First-principles data

underdense amorphous InGaZnO4 of density 4.75 g/cm³, Ga atom (neighbours O at 1.83, 1.89 and 1.90 Å; H at 1.55 Å; nearest metal Zn at 3.06 Å; 1.55 Å from the defect) at interstitial H (charge -1; as H on metal; nearest metals Ga at 1.6 Å, In at 2.9 Å, Zn at 2.9 Å, In at 3.1 Å and Zn at 3.1 Å) by HSE06 ΔSCF on r2SCAN geometries (remark: not checked against measurements; a learned potential made the glass; the structure isn't a minimum in HSE06; usually not the lowest form at this charge; includes a lasting rearrangement of the glass; without the cell's charged background, about 0.2 eV higher per unit of positive charge) → Ga 2p chemical shift in binding energy, referenced to the average of all Ga sites in the defect-free film -0.26 eV